First-principles data

Q: What does HISS give for cubic NiUSrBaO6 (space group #216)?
A: The bulk modulus is 137 GPa.